Calculations on NiCu2Ga8 (C2/m) with DFT (r2SCAN) yield a N(EF) of 0.35 per eV per atom.